Computed values

When Cs$_2$SrZnI$_2$Br$_4$ (I4/mmm, No. 139) is calculated with DFT-PBEsol, the lowest Γ-point phonon frequency excluding acoustic modes (imaginary reported as negative) is -27.60 1/cm.

We ran DFT (LDA) on LaZr$_3$N$_4$ (Pm-3m, No. 221) and found that its lowest Γ-point phonon frequency excluding acoustic modes (imaginary reported as negative) is 52.95 1/cm.

We ran hybrid DFT (HSE06) on Ag$_2$HgSiSTe$_3$ (Cm, No. 8) and found that its lowest Γ-point phonon frequency excluding acoustic modes (imaginary reported as negative) is 27.58 1/cm.

We ran DFT-PBEsol on Cu$_2$SiS$_3$ (Cmc2$_1$, No. 36) and found that its lowest Γ-point phonon frequency excluding acoustic modes (imaginary reported as negative) is 67.45 1/cm, its relative permittivity ε$_r$ (electronic contribution, averaged over directions) is 9.137 and its static refractive index n(0) averaged over directions is 3.023.